Simulation summary

HSE06 + spin-orbit coupling run on BaPtO2 in Cmcm, no. 63, hole carriers finished: Seebeck coefficient at 600 K and a carrier concentration of 1e+18 cm⁻³ = 744 μV/K, Seebeck coefficient at 600 K and a carrier concentration of 1e+19 cm⁻³ = 545 μV/K, Seebeck coefficient at 600 K and a carrier concentration of 1e+20 cm⁻³ = 346 μV/K, Seebeck coefficient at 600 K and a carrier concentration of 1e+21 cm⁻³ = 141 μV/K
r2SCAN + spin-orbit coupling run on TbAuSn in P63mc (remark: The undoped crystal's own electrons and holes change the coefficient by 10 μV/K or more up to 10²⁰ per cm³ at 300 K, up to 10²⁰ at 600 K and up to 10²⁰ at 900 K, and the second set's often at heavier doping and lower temperature too. Those values, of which some even have their sign reversed, hang on the overlap, and on giving electrons and holes the same relaxation time. r2SCAN can close a real gap. In the DFT code and without spin-orbit coupling, HSE06 gives these bands no gap) finished: undoped Seebeck coefficient at room temperature in the density-of-states scattering model = 89 μV/K, undoped Seebeck coefficient at 600 K in the density-of-states scattering model = 94 μV/K, undoped Seebeck coefficient at 900 K in the density-of-states scattering model = 70 μV/K